DFT results

Pd3Ni3GeSi2 (Pm) | DFT (PBEsol) | unit-cell edge length a: 6.210 Å | lattice parameter b: 3.385 Å | c: 6.234 Å | crystallographic density Dx: 9.045 g/cc | average nearest-neighbor distance ⟨dNN⟩: 2.345 Å | lattice parameter β (conventional cell): 119.0 deg
LiBiZr2Se6 (lithium bismuth zirconium selenide) (Pmm2), pressurized to 2 GPa | DFT (LDA) | mean atomic volume: 26.7 A^3/atom